First-principles data

Q: What does transition-state theory on optB88-vdW//r²SCAN+rVV10 (no better than guessing on published processes) give for the initial uptake of (cyclopentadienyl)tris(dimethylamido)hafnium after the inhibitor trichloro(propyl)silane (100 Pa; a layer with a one-molecule gap in each cell wherever it stays) on clean tungsten (110) versus OH-terminated amorphous SiO2 (4.1 OH/nm²) (precursor partial pressure 10 Pa) (remark: r2SCAN+rVV10 missed its lab check on sticking probabilities; first steps on ideal surfaces, not a film's selectivity; one patch of a glass that a learned potential made; the slab has a lower form; this approach missed its lab check on selectivity; uptake on W(110) is rough)?
A: The log10 of the W(110)/SiO2 uptake rate ratio at 150 °C is 0.0 and the log10 of the W(110)/SiO2 uptake rate ratio at 250 °C is 0.0.